DFT results

Crystal; Case; Method; Remark; Result
H-passivated Si(100)-2×1 surface made up of H–Si–Si–H dimers; "band of the Si-Cl stretch of Cl bonded to Si (mixed with the Si-Si stretch of Si bonded to three Cl and Si; one mode per cell) at the reacting site after the step Si-H* + SiCl4 → Si-SiCl3* + HCl, 1.2 nm² cell"; DFT (PBEsol); "not checked against measurements; the product may have lower forms"; IR intensity per cell with the field normal to the surface 29 km/mol
hydroxylated α-cristobalite SiO2(101) (single silanols, 4.9 OH/nm²); "band of the C-O stretch of CO bonded to Mo (the higher in wavenumber of 2 such; one mode per cell) at the reacting site after the step Mo(CO)6 → Mo(CO)5* + CO, 1.6 nm² cell"; rev-vdW-DF2; "not checked against measurements; the product may have lower forms"; IR intensity per cell with the field normal to the surface 54 km/mol
β-Si3N4(0001) with 6.0 NH2 and 6.0 NH per nm²; "band of the symmetric Si-C stretch of CH3 bonded to Si (mixed with the rock of CH3 bonded to Si; 2 modes per cell) at the reacting site after the step N-H* + SiMe3(NMe2) → N-SiMe2(NMe2)* + CH4, 1.5 nm² cell"; r2SCAN+rVV10; "not checked against measurements; the product may have lower forms"; IR intensity per cell with the field normal to the surface 3.5 km/mol
clean Ge(001)-2×1; "band of the rock of SiH2 bonded to Ge and Si (mixed with the rock of SiH3 bonded to Si; one mode per cell) at the reacting site after the step Si2H6(g) → Si2H5* + H* (at neighbouring atoms of two dimers in one row (bare Ge and bare Ge)), 2.6 nm² cell"; DFT (PBEsol); "not checked against measurements; the product may have lower forms; rough, from few k-points"; sum of the two in-plane components of the infrared intensity per cell 3.6 km/mol
hydroxylated m-HfO2(-111) (2.3 terminal OH and 2.3 μ-OH per nm²); band of the Zn-C stretch of CH2 bonded to C and Zn (one mode per cell) at the reacting site after the step O-H* + ZnEt2 → O-ZnEt* + C2H6, 1.3 nm² cell; DFT (PBEsol); "not checked against measurements; the product may have lower forms"; IR intensity per cell with the field normal to the surface 1.6 km/mol